Computed values

With r²SCAN, we obtain for TlInSe2 (No. 166) a static dielectric constant κ of 39.7.

Calculations on Ag4CuI4Br (No. 82) with r2SCAN+rVV10 yield a frequency of the lowest Γ-point optical mode of 20 1/cm and a maximum phonon frequency ω_max at Γ (with NAC) of 148 1/cm.

With r²SCAN, we obtain for LiThCuP2 (No. 156) an atomic volume of 19.0 Å^3/atom.

Calculations on LiZnGa (P63/mmc) with r²SCAN yield a net spin moment of 0.00 μB/atom.